Compound; Symmetry; Case; Method; Result
CO2; No. 64; -; GW (G0W0@r2SCAN); calculated energy band gap 10.72 eV
LiBi; Pm-3m; -; r²SCAN; ΔEf -0.40 eV per atom
ScInB2N4; No. 156; -; HSE06; calculated energy band gap 2.39 eV
Ca2HfNbSe6; P4/mmm; -; MACE-MPA-0 (machine-learned potential); atomic volume 26.7 Å^3/atom
CrTe5; No. 65; -; PBEsol; ΔEf 0.01 eV per atom
BiTe; No. 225; +0.75% isotropic strain within the (001) plane; PET-OMat-S (machine-learned potential); "strain energy per atom 0.994 meV/atom; average in-plane normal stress (+ tensile, − compressive) 0.579 GPa"
Pd3S; No. 63; +3% axial strain in the [100] direction; BLYP; electronic density of states near the Fermi level (within about 0.2 eV) 0.419 states/eV per atom
V3NiN; Pm-3m; -; WC; electronic density of states near the Fermi level (within about 0.2 eV) 0.955 states/eV per atom
InCuY2O5; No. 156; -; r2SCAN+rVV10; "reflectivity at 589 nm 14.11 %; RI at 589 nm 2.147; optical constant k at λ = 589 nm 0.307; RI at 193 nm 2.402; optical constant k at λ = 193 nm 0.760"
Mg3PbH2; Cmcm; -; HSE06; ΔEf -0.14 eV per atom
ErIrSi3; I4mm; +1.6% uniaxial strain along [001], other dimensions held; PBEsol; "avg. NN distance rNN 2.482 Å; shortest Ir–neighbor distance in the first coordination shell 2.336 Å; longest Ir–neighbour distance in the first coordination sphere 2.354 Å"
AgAuCl6; No. 149; at 0.5 gigapascals; HSE06; calculated energy band gap 1.17 eV